DFT results

Compound, Space group, Method, Result
Cs2AuBr7, I4/mmm, r2SCAN+rVV10, average volume of cesium atoms by Bader partitioning 42.2 Å³; average volume of gold atoms by Bader partitioning 19.3 Å³; average volume of bromine atoms by Bader partitioning 36.2 Å³
Y6CrSi2S14, P1, r2SCAN shifted to the HSE06 gap, refractive index extrapolated to infinite wavelength 2.50; electronic contribution to the dielectric constant 6.24; 589 nm refractive index 2.66; long-wavelength birefringence 0.045; Δn at 589 nm 0.142; threshold energy for direct absorption of 1 per micrometer 1.77 eV
ordered Mg0.25Zn0.75Au, P4/mmm, r2SCAN, average volume per atom 16 Å3/atom
LiCmOSe, P4/nmm, r2SCAN, ΔEf -2.5 eV/atom
Hf2NiAl3, R-3m, r2SCAN, DOS at the Fermi level (SOC included) 0.32 per eV per atom; cohesive energy including spin-orbit coupling 5.15 eV/atom
Sc4BiSbTe2, P2/m, r2SCAN+rVV10, avg. Bader charge (Sc) 1.55 e; avg. Bader charge (Bi) -1.60 e; avg. Bader charge (Sb) -1.74 e; avg. Bader charge (Te) -1.43 e
ScMgSn2, P4/mmm, r2SCAN, ρ × λ (worst axis) 13.0 ×10⁻¹⁶ Ω m²
Zr3NiRh2, Cmmm, r2SCAN, "CIE L* 70; CIELAB a* (+ red, − green) 8; colour coordinate b* 2; metric chroma C*ab 9"